Within PBEsol, strontium lithium telluride (SrLi2Te2) [I4/mmm, #139] (remark: doubtful) is found to have a direction-averaged hole mass mh (harmonic mean) of 0.497 m₀.
Within AM05, Na6In2As3P [Cm, #8] is found to have a direction-averaged hole mass mh (harmonic mean) of 0.218 m₀.
Within r²SCAN, SrPbSO6 [P312, #149] (remark: doubtful) is found to have a direction-averaged hole mass mh (harmonic mean) of 4.692 m₀.
Cd2Zn2SeTe3 [Pmm2, #25] was studied in TASK, where its direction-averaged hole mass mh (harmonic mean) equals 0.292 m₀.